compound & space group & case & method & mean radial shift ⟨Δr⟩ of the defect's first neighbours (negative if inward) [Å] & largest atomic shift in the host crystal [Å] \\
\hline
hexagonal AlIn$_{2}$GaO$_{6}$ & P$\bar{6}$m2, #187 & neutral In monovacancy (VIn), 40-site supercell & PBE & 0.172 & 0.182 \\